Computed values

MS0 predicts that neutral Hᵢ in Sc₄Sb₃Se (space group Cmmm) (32-atom cell) has a density of states within about 0.4 eV of the Fermi energy of 0.275 states/eV per atom.
r2SCAN+D3(BJ) gives a 2D sheet of ZrSn₂S₂Se₄ (space group C2/m) (1 layer) a valence band maximum below the vacuum level of 6.2 eV.
PBEsol predicts that Sc6TeSe (space group Amm2) has a longitudinal sound velocity vl (polycrystalline) of 5.294 km/s, a S-wave velocity of the polycrystalline material of 3.010 km/s and a Debye temperature from elastic constants of 357.4 K.
r2SCAN gives the Ru-Rh-Al compound Ru₄RhAl₅ (space group P4/m) a density of states within about 0.2 eV of the Fermi energy of 0.658 states/eV per atom.
HSE06 gives neutral Cᵢ in iridium rhodium sulfide (IrRh₅S₈) (space group I4̄m2) (28-atom cell, from the pure elements) (remark: doubtful: it includes the strain energy of another functional's geometry) a defect formation enthalpy ΔHf of 2.0 eV.
r2SCAN predicts that the (100) facet of copper phosphide (Cu₂P) (space group P4/nmm) (10.9 Å film) has a mean NN distance of 2.284 Å, a geometric slab thickness excluding atomic radii of 9.548 Å and a minimum interatomic distance of 2.203 Å.
MACE-MPA-0 (machine-learned potential) predicts that L21 ScCu₂Al (110) (4.3 Å film) has a specific surface energy of 1.3 J/m2.
SOGGA11 gives ordered Hf₀.₅Zr₀.₅PdCuAl (space group P4̄m2) a density of states within about 0.4 eV of the Fermi energy of 0.414 states/eV per atom.
PET-OMAD-S (machine-learned potential) predicts that the (100) surface of ScRhSi3 (space group Cmmm) (7.8 Å film) has a specific surface energy of 1.5 J/m2.
PBEsol gives Hf substituting for Co in C15 TiCo2 (space group Fd-3m) (1 in 16) a density of states within about 0.4 eV of the Fermi energy of 1.395 states/eV per atom.
SCAN+rVV10 predicts that a neutral As vacancy in InAl3As2Sb2 (space group Cmm2) (32-atom cell) (remark: doubtful: the moment doesn't fit the electron count, so bands are partly filled on this k-mesh) has a net μ_spin per cell of 0.778 μ_B and a max. atomic spin moment ms of 0.053 μ_B.
r2SCAN gives Sb_Si (site 2 of 3) in iron silicide (Fe₁₁Si₅) (space group Pm3̄m) (5% Sb) a lattice constant a of 5.561 Å, an avg. dopant–NN distance (8 neighbors) of 2.520 Å and a ΔV_atom/V_atom of 1.421 %.